We ran rev-vdW-DF2 on rhombohedral Bi2Se2Te [R3m] and found that its energy relative to the R-3m phase is -39.95 meV atom⁻¹.